Ti2Au3Zn3 in R3m, no. 160; r²SCAN; nearest neighbours (Au–Zn): 2.65 Å; nearest neighbours (Ti–Au): 2.66 Å; nearest neighbours (Zn–Zn): 2.73 Å
Y2Fe2Co15 in R-3m; r²SCAN; magnetic moment: 1.6 μB per atom